Relaxed structures from a DFT study of a Si dangling bond (backed by three Si) near the interface of Al2O3 on Si(001)

They can include metastable forms and reference structures, such as a clean host or a free molecule. Learned potentials proposed many of the starting structures, and made any amorphous part.

A reaction's end (Al54H4O93Si104, charge +1, net moment 1 μB), relaxed in r2SCAN:
255
Lattice="10.8885 0 0 0 10.8885 0 0.0498 0.3116 31.9149" pbc="T T T"
O 1.452 4.238 0.036
O 4.029 7.085 0.11
Si 8.367 2.575 0.546
Si 0.238 5.29 0.525
Si 5.104 5.914 0.53
Si 6.001 10.422 0.485
Si 7.731 8.752 0.63
Si 10.693 0.433 0.673
Si 2.562 3.179 0.691
Si 3.038 8.249 0.712
Si 6.864 1.327 1.835
Si 1.382 6.953 1.806
Si 6.803 6.965 1.836
Si 9.565 4.156 1.872
Si 9.49 9.684 1.871
Si 1.428 1.54 1.953
Si 4.104 4.331 1.978
Si 4.311 9.671 1.996
Si 5.512 2.826 3.145
Si 2.838 0.144 3.228
Si 8.203 5.578 3.157
Si 0.029 8.303 3.167
Si 8.202 0.121 3.339
Si 0.005 2.844 3.319
Si 2.706 5.647 3.307
Si 5.539 8.257 3.368
Si 6.854 4.201 4.537
Si 1.414 9.66 4.544
Si 4.154 1.525 4.593
Si 1.383 4.234 4.64
Si 9.556 6.943 4.557
Si 9.563 1.482 4.674
Si 4.105 6.944 4.668
Si 6.879 9.627 4.702
Si 5.489 5.542 5.943
Si 0.067 0.107 5.959
Si 5.486 0.142 5.983
Si 2.77 2.86 5.964
Si 8.191 2.87 5.969
Si 0.019 5.598 5.967
Si 2.744 8.32 5.973
Si 8.242 8.265 6.009
Si 1.41 1.481 7.324
Si 6.849 1.5 7.346
Si 4.135 4.209 7.325
Si 9.559 4.221 7.328
Si 1.399 6.948 7.336
Si 6.846 6.898 7.33
Si 9.607 9.644 7.338
Si 4.108 9.665 7.335
Si 2.745 0.117 8.701
Si 8.234 0.124 8.681
Si 0.036 2.845 8.679
Si 5.48 2.86 8.696
Si 2.777 5.573 8.678
Si 8.206 5.555 8.703
Si 0.054 8.299 8.712
Si 5.477 8.28 8.674
Si 4.11 1.488 10.024
Si 1.405 4.21 10.029
Si 9.573 6.932 10.041
Si 6.863 9.638 10.021
Si 9.576 1.482 10.074
Si 6.854 4.199 10.07
Si 4.134 6.92 10.066
Si 1.392 9.651 10.095
Si 5.496 0.133 11.341
Si 2.744 2.825 11.384
Si 8.197 2.826 11.44
Si 0.048 5.577 11.385
Si 5.535 5.582 11.435
Si 2.755 8.268 11.424
Si 8.197 8.263 11.404
Si 0.029 0.127 11.473
Si 4.163 4.153 12.692
Si 9.548 4.25 12.74
Si 4.171 9.658 12.684
Si 1.418 1.489 12.818
Si 6.794 1.466 12.797
Si 1.383 6.908 12.796
Si 9.533 9.605 12.805
Si 6.904 6.927 12.85
Si 2.838 5.502 14.016
Si 0.025 2.937 14.087
Si 5.507 8.366 14.095
Si 7.926 10.762 14.114
Si 2.862 10.987 14.084
Si 5.451 2.836 14.166
Si 8.282 5.551 14.234
Si 10.867 8.247 14.184
H 8.783 0.856 15.075
Si 4.158 6.929 15.293
Si 1.49 4.189 15.408
Si 1.443 9.646 15.365
Si 6.841 4.162 15.518
Si 4.122 1.462 15.577
Si 9.595 6.916 15.703
Si 9.781 1.851 15.843
Si 6.694 9.593 15.776
Si 0.628 0.548 16.567
Si 2.685 8.128 16.628
Si 2.237 2.307 16.651
Si 5.696 5.842 16.664
Si 0.527 5.805 16.774
Si 5.599 0.435 17.116
Si 7.93 2.764 17.105
Si 7.967 8.043 17.063
O 1.574 7.024 17.171
O 6.863 6.83 17.32
O 6.999 1.367 17.494
H 4.894 5.272 17.763
O 3.591 8.755 17.796
O 0.419 5.049 18.214
O 2.29 2.448 18.302
O 8.5 8.744 18.407
O 8.226 3.407 18.515
O 5.197 0.402 18.743
O 1.38 10.1 19.186
Al 1.623 0.907 19.276
Al 1.079 3.679 19.273
Al 7.024 0.898 19.444
Al 3.764 8.275 19.451
O 8.783 0.629 19.594
O 0.324 2.092 19.608
O 2.511 4.75 19.602
O 5.459 7.644 19.566
O 5.437 4.721 19.834
Al 1.17 6.097 19.777
O 7.931 5.646 19.884
Al 8.639 9.648 19.943
Al 6.271 6.187 20.032
O 2.245 7.542 19.98
O 10.692 7.242 20.092
Al 7.604 3.814 20.199
O 6.574 2.309 20.334
Al 0.843 8.834 20.332
O 6.904 10.174 20.322
Al 4.442 0.214 20.445
O 2.878 1.027 20.527
Al 9.84 1.63 20.612
Al 3.915 4.457 20.581
O 0.284 4.717 20.586
Al 9.134 6.655 20.727
O 4.293 9.404 20.704
O 10.161 9.653 20.808
Al 6.04 8.704 20.998
O 8.086 8.131 21.1
O 9.072 3.151 21.166
O 4.133 3.044 21.609
O 6.094 6.677 21.773
O 5.23 0.744 21.943
O 10.652 0.962 22.011
O 3.42 5.521 22.006
Al 2.807 1.928 22.063
Al 5.846 2.516 22.087
O 6.931 4.085 22.058
O 1.391 9.259 22.086
Al 10.456 4.453 22.163
O 9.097 5.707 22.249
O 1.529 3.15 22.353
Al 10.646 10.067 22.511
Al 4.656 6.498 22.762
O 6.229 9.162 22.756
O 7.37 1.692 22.915
Al 8.221 8.471 22.907
Al 6.679 10.951 22.929
Al 8.338 3.135 22.983
Al 2.185 4.668 22.979
O 0.733 5.63 23.063
Al 7.236 5.596 23.118
O 10.012 8.328 23.177
O 8.369 10.247 23.245
O 2.183 0.924 23.345
O 3.984 7.995 23.262
Al 2.433 8.812 23.4
Al 0.429 1.811 23.524
O 10.081 3.18 23.452
O 5.295 2.752 23.963
O 5.5 5.588 23.979
Al 10.913 7.015 23.957
O 7.664 7.169 23.965
O 10.746 10.867 24.227
O 7.961 4.362 24.314
Al 4.988 9.204 24.288
O 3.004 4.141 24.421
O 5.754 10.851 24.519
O 1.471 7.882 24.566
Al 4.761 4.228 24.713
O 3.22 9.797 24.713
Al 9.14 10.519 24.841
Al 2.174 0.475 25.102
Al 5.093 1.448 25.1
O 1.054 2.078 25.304
O 10.256 6.177 25.36
Al 8.878 5.078 25.602
O 5.715 8.303 25.647
O 3.466 1.606 25.715
Al 7.407 7.7 25.66
O 8.557 9.077 25.692
Al 2.321 3.192 25.861
O 8.574 0.643 26.188
Al 2.005 8.458 26.2
O 7.722 6.109 26.446
O 1.443 10.243 26.427
O 4.494 4.366 26.487
O 1.853 4.941 26.53
O 5.895 2.052 26.564
O 9.88 4.24 26.817
O 3.474 7.456 26.756
Al 0.288 5.76 26.918
Al 3.386 5.723 27.066
Al 7.368 1.396 27.183
O 0.806 7.538 27.179
Al 5.186 8.124 27.417
Al 8.237 9.772 27.364
O 2.733 2.919 27.744
Al 4.731 2.884 27.678
O 7.266 8.302 27.67
Al 0.417 10.877 27.74
Al 9.684 2.995 28.002
O 9.946 9.738 27.956
O 7.974 2.667 28.188
Al 7.622 6.601 28.175
O 7.058 10.905 28.211
O 10.626 1.534 28.338
O 5.664 6.564 28.269
O 4.685 9.443 28.373
O 9.448 6.894 28.525
Al 10.649 8.145 28.482
O 0.529 5.238 28.684
O 4.437 1.37 28.767
O 3.32 5.299 28.85
Al 2.708 1.554 28.946
Al 1.915 4.207 28.902
O 1.808 10.949 28.929
O 5.606 3.794 28.954
Al 5.458 10.769 29.113
O 7.968 5.239 29.302
Al 5.007 5.417 29.416
Al 7.286 3.653 29.536
Al 9.822 5.421 29.62
O 9.919 3.527 29.692
O 1.655 2.696 29.907
O 0.573 8.586 29.887
Al 10.857 2.08 30.181
Al 1.413 9.946 30.37
O 5.704 10.921 30.835
O 0.399 0.43 31.027
O 5.532 5.554 31.035
O 7.534 3.165 31.157
O 10.297 6.022 31.173
H 8.199 8.68 31.161
H 3.433 2.865 31.534
O 2.626 9.618 31.505
O 9.783 1.98 31.883

A reaction's end (Al54H4O93Si104, charge +1, net moment 1 μB), relaxed in r2SCAN:
255
Lattice="10.8885 0 0 0 10.8885 0 0.0498 0.3116 31.9149" pbc="T T T"
O 1.458 4.241 0.036
O 4.039 7.094 0.115
Si 0.242 5.291 0.527
Si 5.11 5.919 0.531
Si 6.006 10.427 0.49
Si 8.372 2.578 0.55
Si 7.739 8.759 0.638
Si 10.7 0.436 0.678
Si 2.568 3.185 0.697
Si 3.042 8.254 0.715
Si 6.87 1.333 1.842
Si 1.387 6.957 1.81
Si 6.81 6.969 1.842
Si 9.573 4.16 1.881
Si 9.498 9.692 1.882
Si 1.436 1.546 1.96
Si 4.112 4.337 1.983
Si 4.315 9.678 2.002
Si 2.847 0.155 3.24
Si 5.522 2.836 3.154
Si 8.213 5.587 3.167
Si 0.039 8.31 3.175
Si 8.213 0.132 3.349
Si 0.017 2.85 3.331
Si 2.717 5.656 3.313
Si 5.548 8.265 3.375
Si 6.866 4.21 4.549
Si 4.166 1.537 4.606
Si 9.568 6.953 4.568
Si 1.424 9.667 4.556
Si 9.575 1.49 4.69
Si 1.397 4.244 4.651
Si 4.115 6.953 4.679
Si 6.891 9.637 4.711
Si 0.078 0.112 5.977
Si 5.5 0.155 5.995
Si 2.788 2.876 5.98
Si 8.204 2.883 5.985
Si 0.033 5.609 5.978
Si 5.503 5.554 5.957
Si 2.757 8.332 5.987
Si 8.257 8.279 6.022
Si 1.427 1.492 7.333
Si 4.155 4.224 7.35
Si 9.574 4.237 7.344
Si 6.86 6.913 7.343
Si 4.124 9.678 7.348
Si 6.864 1.512 7.364
Si 1.411 6.959 7.35
Si 9.616 9.652 7.366
Si 2.771 0.139 8.713
Si 8.241 0.136 8.709
Si 0.049 2.85 8.686
Si 5.506 2.874 8.724
Si 2.792 5.593 8.698
Si 8.226 5.58 8.72
Si 0.07 8.303 8.737
Si 5.498 8.3 8.688
Si 1.42 4.213 10.033
Si 4.141 1.496 10.053
Si 9.591 1.498 10.095
Si 6.889 4.22 10.094
Si 4.154 6.948 10.083
Si 9.581 6.948 10.081
Si 1.411 9.678 10.098
Si 6.869 9.652 10.058
Si 5.524 0.159 11.399
Si 2.762 2.838 11.392
Si 0.059 5.559 11.399
Si 5.561 5.608 11.444
Si 2.781 8.317 11.434
Si 8.224 8.305 11.449
Si 0.037 0.127 11.486
Si 8.227 2.844 11.476
Si 4.187 4.166 12.687
Si 1.393 6.932 12.749
Si 4.175 9.701 12.749
Si 1.419 1.51 12.817
Si 6.869 1.458 12.844
Si 9.602 4.229 12.81
Si 6.921 6.952 12.867
Si 9.529 9.668 12.864
Si 2.873 5.566 13.96
Si 5.501 2.864 14.146
Si 10.885 8.238 14.145
Si 5.543 8.408 14.127
Si 2.793 11.014 14.134
Si 10.907 2.823 14.19
Si 8.293 5.553 14.246
Si 8.167 11.016 14.311
Si 1.468 4.312 15.339
Si 4.176 6.957 15.291
Si 1.403 9.613 15.399
Si 6.873 4.16 15.549
Si 4.175 1.47 15.569
Si 9.541 1.526 15.669
Si 9.584 6.957 15.686
Si 6.766 9.665 15.741
Si 2.631 2.797 16.63
Si 5.708 5.853 16.646
Si 2.687 8.123 16.632
Si 0.491 5.858 16.768
Si 0.03 10.868 16.761
Si 5.607 0.405 17.13
Si 7.98 2.692 17.075
Si 7.956 8.081 17.05
O 1.577 7.024 17.202
H 1.07 0.909 17.3
O 6.855 6.863 17.301
O 6.963 1.368 17.541
H 4.896 5.284 17.743
O 3.578 8.757 17.81
O 2.23 2.512 18.164
O 0.377 5.056 18.182
O 8.497 8.73 18.417
O 8.312 3.341 18.49
O 5.165 0.376 18.745
Al 1.59 0.875 19.193
O 1.311 10.071 19.155
Al 0.984 3.697 19.251
Al 7.016 0.889 19.442
Al 3.757 8.25 19.454
O 8.778 0.608 19.596
O 0.328 2.075 19.572
O 2.448 4.716 19.599
O 5.451 7.626 19.575
O 5.354 4.732 19.805
Al 1.141 6.1 19.757
O 7.909 5.608 19.861
Al 8.627 9.627 19.946
Al 6.246 6.152 20.034
O 2.231 7.526 19.985
O 10.669 7.244 20.074
Al 7.662 3.775 20.163
O 6.573 2.32 20.307
Al 0.819 8.818 20.333
O 6.896 10.163 20.321
Al 4.411 0.2 20.426
O 2.845 1.036 20.448
O 0.203 4.735 20.55
Al 9.848 1.602 20.598
Al 3.862 4.452 20.578
Al 9.12 6.62 20.709
O 4.271 9.391 20.701
O 10.143 9.639 20.819
Al 6.029 8.693 20.988
O 8.074 8.103 21.093
O 9.087 3.122 21.161
O 4.099 3.027 21.589
O 6.09 6.647 21.773
O 5.218 0.739 21.906
O 10.66 0.949 21.998
Al 2.744 1.934 22.005
O 6.929 4.07 22.038
O 3.399 5.516 22.002
Al 5.83 2.514 22.058
O 1.381 9.252 22.081
Al 10.456 4.427 22.158
O 9.082 5.683 22.238
O 1.487 3.18 22.299
Al 10.633 10.055 22.511
O 6.212 9.149 22.742
Al 4.649 6.48 22.757
O 7.358 1.678 22.886
Al 8.215 8.452 22.896
Al 6.665 10.939 22.9
Al 8.322 3.122 22.975
Al 2.17 4.665 22.978
O 0.718 5.625 23.05
Al 7.227 5.581 23.104
O 10.004 8.318 23.178
O 8.356 10.231 23.229
O 2.156 0.95 23.32
O 3.976 7.974 23.26
Al 2.428 8.796 23.388
Al 0.397 1.784 23.537
O 10.065 3.159 23.456
O 5.291 2.744 23.944
O 5.489 5.571 23.975
Al 10.905 7.006 23.956
O 7.653 7.156 23.957
O 10.72 10.867 24.219
O 7.948 4.349 24.307
Al 4.981 9.198 24.272
O 2.989 4.118 24.408
O 5.752 10.845 24.497
O 1.466 7.874 24.563
Al 4.748 4.211 24.703
O 3.218 9.813 24.665
Al 9.112 10.511 24.829
Al 2.18 0.471 25.081
Al 5.093 1.442 25.082
O 1.046 2.061 25.305
O 10.248 6.162 25.353
Al 8.866 5.065 25.595
O 5.702 8.3 25.64
O 3.465 1.6 25.699
Al 7.393 7.689 25.651
O 8.541 9.068 25.683
Al 2.313 3.179 25.858
O 8.558 0.637 26.178
Al 1.985 8.439 26.203
O 7.715 6.101 26.44
O 1.446 10.23 26.411
O 4.481 4.354 26.477
O 1.846 4.933 26.519
O 5.887 2.045 26.554
O 9.87 4.227 26.811
O 3.461 7.45 26.752
Al 0.278 5.743 26.913
Al 3.379 5.714 27.061
Al 7.358 1.388 27.18
O 0.789 7.523 27.176
Al 5.179 8.119 27.413
Al 8.228 9.763 27.357
O 2.726 2.909 27.738
Al 4.726 2.876 27.673
O 7.256 8.292 27.663
Al 0.416 10.869 27.728
O 9.942 9.73 27.94
Al 9.677 2.984 28
O 7.965 2.655 28.189
Al 7.615 6.591 28.169
O 7.051 10.895 28.206
O 10.622 1.524 28.332
O 5.653 6.554 28.26
O 4.681 9.434 28.376
O 9.437 6.888 28.528
Al 10.637 8.139 28.481
O 0.522 5.226 28.677
O 4.433 1.361 28.762
O 3.313 5.29 28.844
Al 2.703 1.545 28.943
Al 1.909 4.197 28.904
O 1.803 10.94 28.921
O 5.599 3.787 28.952
Al 5.455 10.761 29.116
O 7.961 5.229 29.296
Al 5 5.41 29.414
Al 7.279 3.644 29.538
Al 9.815 5.412 29.62
O 9.915 3.518 29.688
O 1.653 2.688 29.906
O 0.566 8.585 29.88
Al 10.853 2.073 30.181
Al 1.409 9.942 30.369
O 5.707 10.922 30.837
O 0.401 0.428 31.029
O 5.528 5.557 31.032
O 7.539 3.167 31.161
O 10.3 6.013 31.17
H 8.21 8.69 31.17
H 3.436 2.871 31.535
O 2.626 9.614 31.5
O 9.789 1.983 31.885

A reaction's end (Al54H4O93Si104, charge +1, net moment 1 μB), relaxed in r2SCAN:
255
Lattice="10.8885 0 0 0 10.8885 0 0.0498 0.3116 31.9149" pbc="T T T"
O 1.467 4.255 0.022
O 4.043 7.096 0.106
Si 8.372 2.58 0.546
Si 0.247 5.298 0.517
Si 5.113 5.922 0.527
Si 6.012 10.432 0.485
Si 7.746 8.764 0.627
Si 10.701 0.437 0.675
Si 2.574 3.193 0.68
Si 3.048 8.258 0.705
Si 6.875 1.335 1.839
Si 1.393 6.962 1.801
Si 6.817 6.974 1.829
Si 1.443 1.552 1.942
Si 9.579 4.164 1.867
Si 9.501 9.694 1.877
Si 4.115 4.34 1.976
Si 4.321 9.68 1.991
Si 5.526 2.839 3.145
Si 2.854 0.16 3.221
Si 8.22 5.591 3.151
Si 0.046 8.314 3.166
Si 8.218 0.134 3.343
Si 0.023 2.856 3.312
Si 2.72 5.661 3.304
Si 5.555 8.269 3.362
Si 6.874 4.216 4.533
Si 1.434 9.674 4.539
Si 4.17 1.537 4.591
Si 1.4 4.245 4.636
Si 9.573 6.955 4.554
Si 9.584 1.499 4.672
Si 4.123 6.957 4.664
Si 6.894 9.639 4.701
Si 5.513 5.56 5.939
Si 0.093 0.127 5.954
Si 5.504 0.156 5.982
Si 2.791 2.875 5.961
Si 8.212 2.889 5.968
Si 0.038 5.612 5.963
Si 2.767 8.338 5.969
Si 8.263 8.28 6.006
Si 1.438 1.495 7.326
Si 6.872 1.515 7.342
Si 4.161 4.223 7.317
Si 9.58 4.242 7.33
Si 6.867 6.916 7.331
Si 1.421 6.964 7.327
Si 4.131 9.679 7.338
Si 9.629 9.667 7.327
Si 2.78 0.138 8.709
Si 8.255 0.138 8.678
Si 0.057 2.858 8.674
Si 5.509 2.879 8.691
Si 2.807 5.593 8.666
Si 8.231 5.581 8.708
Si 0.082 8.327 8.694
Si 5.505 8.3 8.679
Si 4.163 1.499 10.033
Si 1.436 4.227 10.008
Si 9.591 6.987 10.03
Si 6.891 9.658 10.032
Si 9.594 1.499 10.071
Si 6.878 4.218 10.071
Si 4.161 6.933 10.063
Si 1.419 9.667 10.089
Si 0.094 5.635 11.333
Si 5.562 0.166 11.374
Si 8.21 2.836 11.443
Si 2.786 2.851 11.365
Si 5.561 5.599 11.438
Si 2.792 8.292 11.418
Si 8.229 8.304 11.431
Si 0.032 0.121 11.46
Si 4.196 4.162 12.699
Si 9.569 4.325 12.659
Si 4.221 9.669 12.681
Si 1.466 1.462 12.765
Si 1.416 6.931 12.781
Si 6.865 1.472 12.863
Si 6.93 6.945 12.856
Si 9.535 9.66 12.851
Si 0.206 3.096 13.885
Si 2.875 5.53 14.004
Si 5.549 8.391 14.113
Si 2.892 10.98 14.073
Si 5.471 2.841 14.183
Si 8.314 5.558 14.23
Si 10.89 8.258 14.159
Si 8.132 10.956 14.302
H 9.855 2.567 14.813
Si 4.195 6.944 15.295
Si 1.474 9.632 15.348
Si 1.517 4.231 15.411
Si 6.886 4.154 15.527
Si 4.104 1.466 15.583
Si 9.602 6.953 15.686
Si 9.414 1.375 15.805
Si 6.73 9.647 15.765
Si 0.586 0.564 16.419
Si 2.184 2.308 16.611
Si 2.704 8.125 16.626
Si 5.734 5.844 16.655
Si 0.512 5.835 16.762
Si 7.899 2.691 17.126
Si 7.966 8.078 17.053
Si 5.534 0.402 17.152
O 1.581 7.028 17.16
O 6.881 6.851 17.309
O 6.883 1.38 17.57
H 4.942 5.261 17.755
O 3.584 8.756 17.809
O 0.401 5.055 18.188
O 2.212 2.413 18.264
O 8.509 8.749 18.406
O 8.249 3.357 18.517
O 5.12 0.352 18.776
O 1.344 10.09 19.172
Al 1.581 0.894 19.274
Al 1.005 3.667 19.261
Al 6.968 0.872 19.474
Al 3.744 8.25 19.457
O 8.735 0.611 19.607
O 0.278 2.071 19.61
O 2.447 4.708 19.623
O 5.44 7.624 19.567
O 5.37 4.717 19.831
Al 1.13 6.083 19.772
O 7.899 5.611 19.884
Al 6.238 6.158 20.038
O 2.216 7.521 19.97
Al 8.613 9.628 19.95
O 10.663 7.239 20.088
Al 7.611 3.781 20.2
O 6.544 2.307 20.34
Al 0.815 8.826 20.323
O 6.875 10.142 20.331
O 2.825 1.018 20.536
Al 4.377 11.068 20.47
Al 9.805 1.597 20.621
Al 3.865 4.441 20.589
O 0.19 4.718 20.552
Al 9.116 6.616 20.726
O 4.254 9.366 20.731
O 10.137 9.649 20.812
Al 6.013 8.675 21.007
O 8.071 8.102 21.101
O 9.053 3.121 21.185
O 4.091 3.029 21.621
O 6.07 6.666 21.775
O 5.208 0.724 21.936
O 10.626 0.947 22.023
O 3.393 5.517 22.009
Al 2.736 1.945 22.055
Al 5.813 2.504 22.087
O 6.906 4.071 22.06
O 1.37 9.25 22.085
Al 10.448 4.415 22.164
O 1.47 3.184 22.32
O 9.073 5.677 22.256
Al 10.622 10.05 22.514
Al 4.636 6.482 22.766
O 6.205 9.144 22.762
O 7.344 1.676 22.915
Al 8.201 8.452 22.904
Al 6.654 10.934 22.925
Al 8.309 3.12 22.993
Al 2.16 4.67 22.985
O 0.708 5.628 23.052
Al 7.219 5.579 23.12
O 9.992 8.318 23.181
O 8.345 10.229 23.242
O 3.962 7.972 23.279
O 2.134 0.953 23.353
Al 2.414 8.797 23.396
O 10.052 3.158 23.476
Al 0.374 1.777 23.56
O 5.275 2.738 23.964
O 5.478 5.571 23.981
Al 10.892 7.005 23.957
O 7.644 7.154 23.967
O 10.713 10.857 24.235
O 7.933 4.347 24.324
Al 4.968 9.193 24.287
O 2.977 4.114 24.416
O 5.739 10.839 24.521
O 1.451 7.873 24.568
Al 4.736 4.211 24.712
O 3.203 9.809 24.682
Al 9.105 10.505 24.84
Al 2.163 0.468 25.104
Al 5.077 1.436 25.101
O 1.026 2.059 25.334
O 10.239 6.162 25.358
Al 8.858 5.067 25.603
O 3.45 1.598 25.719
Al 7.384 7.688 25.66
O 5.693 8.294 25.652
O 8.533 9.065 25.695
Al 2.298 3.18 25.869
O 8.552 0.634 26.188
Al 1.975 8.439 26.207
O 1.432 10.226 26.424
O 4.472 4.356 26.486
O 1.837 4.936 26.523
O 7.707 6.102 26.451
O 5.877 2.044 26.566
O 9.863 4.232 26.82
O 3.451 7.451 26.761
Al 0.27 5.745 26.917
Al 3.368 5.715 27.069
Al 7.351 1.388 27.185
O 0.78 7.523 27.182
Al 5.168 8.119 27.422
Al 8.218 9.762 27.368
O 2.715 2.915 27.75
Al 4.714 2.877 27.679
O 7.246 8.294 27.678
Al 0.403 10.87 27.734
Al 9.669 2.986 28.004
O 9.931 9.73 27.954
O 7.958 2.658 28.192
Al 7.606 6.594 28.178
O 7.042 10.897 28.212
O 10.61 1.524 28.341
O 5.644 6.554 28.267
O 4.67 9.435 28.384
O 9.428 6.891 28.536
Al 10.631 8.138 28.487
O 0.515 5.228 28.683
O 4.421 1.363 28.769
Al 2.692 1.547 28.948
Al 1.9 4.2 28.918
O 3.304 5.292 28.854
O 1.793 10.942 28.922
O 5.59 3.786 28.957
Al 5.445 10.764 29.117
O 7.953 5.23 29.302
Al 4.993 5.409 29.417
Al 7.271 3.645 29.539
Al 9.807 5.414 29.622
O 9.907 3.52 29.693
O 1.643 2.686 29.916
O 0.565 8.58 29.886
Al 10.843 2.071 30.181
Al 1.407 9.94 30.367
O 5.707 10.929 30.836
O 0.394 0.423 31.028
O 5.53 5.553 31.032
O 7.532 3.164 31.161
O 10.297 6.021 31.169
H 8.219 8.699 31.159
H 3.448 2.887 31.52
O 2.629 9.62 31.494
O 9.787 1.982 31.884
